First-principles data

When the band of the antisymmetric N-C stretch of CH3 bonded to N (3 modes per cell) at the reacting site after the step O-H* + Hf(NMe2)4 → O-Hf(NMe2)3* + HNMe2 on AlN(10-10), with one OH on each top Al and one H on each top N (0.9 nm² cell) is calculated with rev-vdW-DF2 (remark: the product may have lower forms), the harmonic vibrational frequency (intensity-weighted average) is 1145 1/cm.
When the band of the rock of CH3 bonded to N (the 2nd highest in wavenumber of 3 such; 3 modes per cell) at the reacting site after the step S-H* + Hf(NMe2)4 → S-Hf(NMe2)3* + HNMe2 on dimerized Ge(100)-(2×1) slab with one Ge–SH and one Ge–H bond per dimer (all Ge–SH on the same side of the row) (A_cell = 1.3 nm²) is calculated with DFT-PBEsol (remark: the product may have lower forms), the harmonic vibrational frequency (intensity-weighted average) is 1100 1/cm.